Simulation summary

Task: estimate the r2SCAN+rVV10 shifted to the HSE06 gap result for NaYBr4 [P2/m].
Answer: refractive index at 589 nm (at 31° from a) 1.82, refractive index at 589 nm (along b) 1.86 and refractive index at 589 nm (at 30° from c) 1.89

Task: estimate the r2SCAN result for CaBi₂PtO₆ [R3].
Answer: formation energy -1.5 eV per atom

Q: What does r2SCAN give for Ce₃RuSn₆ [Cmcm]?
A: The field gradient Vzz (Ru) is 4.73 ×10²¹ V/m², the field gradient's asymmetry (Ru) is 0.23, the quadrupole coupling size (Ru) is 52.7 MHz and the highest NQR line (Ru) is 15.6 MHz.

Task: estimate the r2SCAN result for ZrFeAl₅ [P4/mmm].
Answer: mean Bader charge (Zr) 0.99 e, mean Bader charge (Fe) -3.90 e and mean Bader charge (Al) 0.58 e